DFT results

r2SCAN gives an O atom (bonded to 2 In, 1 Ga and 1 Zn; 3.39 Å from the defect) (the higher in coupling of 2 such) at an O vacancy (charge 0; the missing O was bonded to 1 In, 1 Ga and 2 Zn; nearest metals In at 1.7 Å, Zn at 1.9 Å, Zn at 2.1 Å, Ga at 2.6 Å and In at 3.3 Å) in InGaZnO₄ (amorphous) (remark: such values missed their lab check; a learned potential made the glass) a NQCC C_Q for ¹⁷O of 2.69 MHz and an asymmetry ηQ of the quadrupole coupling tensor of 0.64.